First-principles data

LAK on r²SCAN geometries gives Ge-doped cubic BN (F-43m) with 6.25% of the B sites substituted (5.3×10²¹ cm⁻³) (neutral dopants arranged periodically, fixed undoped r2SCAN cell, without spin-orbit interaction) (remark: the same calculation in HSE06 missed its lab check) an optical effective mass of the undoped host in the rigid-band approximation at the same electron concentration of 0.487 m_0 and an unscreened intraband plasma energy ħω_p of the dopant-free host with the Fermi level rigidly shifted to the same electron density of 3.88 eV. TASK on r²SCAN geometries predicts that In-doped Si3Ge (P-4m2, 0.521% of Si sites substituted, 1.9×10²⁰ cm⁻³) (ordered alloy, periodic neutral dopants, site beside 2 Si and 2 Ge, undoped r2SCAN lattice, site symmetry mm2, no SOC) (remark: the same calculation in HSE06 missed its lab check; another form is close in energy, and other methods may prefer it) has a plasma effective mass of holes (undoped host, rigid bands, same carrier density) of 0.286 m_0 and an unscreened plasma energy of the undoped host in the rigid-band approximation at the same hole concentration of 0.952 eV. TASK on r²SCAN geometries predicts that GaAlAs2 (P-4m2) containing 1.4×10²¹ Si atoms/cm³ in place of 12.5% of the Ga atoms (ordered alloy supercell, periodic charge-neutral doping, pristine r2SCAN lattice constants, SOC not included) (remark: the same calculation in HSE06 missed its lab check) has an optical effective mass of the undoped host in the rigid-band approximation at the same electron concentration of 0.382 m_0 and an unscreened intraband plasma energy ħω_p of the dopant-free host with the Fermi level rigidly shifted to the same electron density of 2.22 eV. DFT (r2SCAN) gives AlAs (F-43m) with Se on 3.12% of the As sites (6.8×10²⁰ cm⁻³) (periodic array of neutral dopants, at the undoped r2SCAN lattice, no spin-orbit coupling) (remark: the same calculation in HSE06 missed its lab check) an optical effective mass of the undoped host in the rigid-band approximation at the same electron concentration of 0.409 m_0 and an unscreened intraband plasma energy ħω_p of the dopant-free host with the Fermi level rigidly shifted to the same electron density of 1.52 eV. r²SCAN on r²SCAN+rVV10 geometries gives HfS2 (P-3m1) with Br replacing 5.56% of the S atoms, i.e. 1.7×10²¹ Br atoms per cm³ (bulk layered structure, periodically repeated neutral impurities, r2SCAN+rVV10 lattice of the pure host, spin-orbit coupling not included) (remark: the same calculation in HSE06 missed its lab check) an optical effective mass of the undoped host in the rigid-band approximation at the same electron concentration of 0.721 m_0 and an unscreened intraband plasma energy ħω_p of the dopant-free host with the Fermi level rigidly shifted to the same electron density of 1.78 eV. LAK on r²SCAN+rVV10 geometries gives 2H-phase MoTe2 (P63/mmc) with 1% As-for-Te substitution (dopant concentration 2.6×10²⁰ cm⁻³) (bulk layered structure, periodically repeated neutral impurities, r2SCAN+rVV10 lattice of the pure host, spin-orbit coupling not included) (remark: the same calculation in HSE06 missed its lab check) a plasma effective mass of holes (undoped host, rigid bands, same carrier density) of 1.13 m_0 and an unscreened plasma energy of the undoped host in the rigid-band approximation at the same hole concentration of 0.562 eV. LAK on r²SCAN geometries gives Si3Ge (P-4m2) containing 1.5×10²¹ Tl atoms/cm³ in place of 12.5% of the Ge atoms (ordered alloy supercell, periodic charge-neutral doping, pristine r2SCAN lattice constants, SOC not included) (remark: the same calculation in HSE06 missed its lab check) a plasma effective mass of holes (undoped host, rigid bands, same carrier density) of 0.389 m_0 and an unscreened plasma energy of the undoped host in the rigid-band approximation at the same hole concentration of 2.31 eV. HSE06 on r²SCAN geometries predicts that P4̅m2 InAlP2 with Se at 1.4×10²¹ cm⁻³ on 6.25% of P sites (ordered alloy supercell, periodic charge-neutral doping, pristine r2SCAN lattice constants, SOC not included) (remark: this method missed its lab check; the sampled k-points may miss some valleys) has an optical effective mass of the undoped host with the same number of electrons added in a jellium background of 0.430 m_0 and a Drude plasma frequency of the pristine host with the same electron concentration and a uniform compensating background of 2.09 eV. TASK on r²SCAN geometries gives germanium-doped BP (F-43m) with a dopant concentration of 6.7×10²⁰ atoms/cm³ (1.56% of the phosphorus replaced) (neutral dopants arranged periodically, fixed undoped r2SCAN cell, without spin-orbit interaction) (remark: the same calculation in HSE06 missed its lab check) a plasma effective mass of holes (undoped host, rigid bands, same carrier density) of 0.354 m_0 and an unscreened plasma energy of the undoped host in the rigid-band approximation at the same hole concentration of 1.62 eV. r²SCAN on r²SCAN+rVV10 geometries predicts that 2H-phase MoS2 (P63/mmc) with 2% Re-for-Mo substitution (dopant concentration 3.7×10²⁰ cm⁻³) (bulk layered structure, periodically repeated neutral impurities, r2SCAN+rVV10 lattice of the pure host, spin-orbit coupling not included) (remark: the same calculation in HSE06 missed its lab check) has an optical effective mass of the undoped host in the rigid-band approximation at the same electron concentration of 0.691 m_0 and an unscreened intraband plasma energy ħω_p of the dopant-free host with the Fermi level rigidly shifted to the same electron density of 0.858 eV. TASK on r²SCAN geometries gives BAs (F-43m) with 3.12% of the B atoms replaced by Si (1.1×10²¹ cm⁻³) (neutral dopants arranged periodically, fixed undoped r2SCAN cell, without spin-orbit interaction) (remark: the same calculation in HSE06 missed its lab check) an optical effective mass of the undoped host in the rigid-band approximation at the same electron concentration of 0.347 m_0 and an unscreened intraband plasma energy ħω_p of the dopant-free host with the Fermi level rigidly shifted to the same electron density of 2.13 eV. TASK on r²SCAN geometries predicts that cubic SrTiO3 (Pm-3m) doped with Y on 3.7% of the Sr sites (6.2×10²⁰ cm⁻³) (neutral dopants arranged periodically, fixed undoped r2SCAN cell, without spin-orbit interaction) (remark: the same calculation in HSE06 missed its lab check; forms that distort the whole host were lower) has an optical effective mass of the undoped host in the rigid-band approximation at the same electron concentration of 0.748 m_0 and an unscreened intraband plasma energy ħω_p of the dopant-free host with the Fermi level rigidly shifted to the same electron density of 1.07 eV. TASK on r²SCAN geometries predicts that tellurium-doped AlSb (F-43m) with a dopant concentration of 5.4×10²⁰ atoms/cm³ (3.12% of the antimony replaced) (neutral dopant repeated periodically, cell clamped at the dopant-free r2SCAN+rVV10 lattice, SO coupling ignored) (remark: the same calculation in HSE06 missed its lab check) has an optical effective mass of the undoped host in the rigid-band approximation at the same electron concentration of 0.404 m_0 and an unscreened intraband plasma energy ħω_p of the dopant-free host with the Fermi level rigidly shifted to the same electron density of 1.35 eV. LAK on r²SCAN+rVV10 geometries predicts that substitutionally doped 2H-WS2 (P63/mmc, I on S, site fraction 6.25%, N_I = 2.3×10²¹ cm⁻³) (bulk layered structure, periodically repeated neutral impurities, r2SCAN+rVV10 lattice of the pure host, spin-orbit coupling not included) (remark: the same calculation in HSE06 missed its lab check) has an optical effective mass of the undoped host in the rigid-band approximation at the same electron concentration of 0.646 m_0 and an unscreened intraband plasma energy ħω_p of the dopant-free host with the Fermi level rigidly shifted to the same electron density of 2.22 eV. LAK on r²SCAN geometries predicts that Te-doped Si3Ge (P-4m2, 3.12% of Ge sites substituted, 3.8×10²⁰ cm⁻³) (ordered alloy supercell, periodic charge-neutral doping, pristine r2SCAN lattice constants, SOC not included) (remark: the same calculation in HSE06 missed its lab check) has an optical effective mass of the undoped host in the rigid-band approximation at the same electron concentration of 0.456 m_0 and an unscreened intraband plasma energy ħω_p of the dopant-free host with the Fermi level rigidly shifted to the same electron density of 1.51 eV. DFT (r2SCAN) predicts that Cd-doped InAlP2 (P-4m2, 3.12% of In sites substituted, 3.4×10²⁰ cm⁻³) (ordered alloy supercell, periodic charge-neutral doping, pristine r2SCAN lattice constants, SOC not included) (remark: the same calculation in HSE06 missed its lab check) has a plasma effective mass of holes (undoped host, rigid bands, same carrier density) of 0.589 m_0 and an unscreened plasma energy of the undoped host in the rigid-band approximation at the same hole concentration of 0.893 eV.